Calculated properties

SnGePb4 [P3m1], at 1.5 GPa by r2SCAN -> average volume per atom 36.1 Å3/atom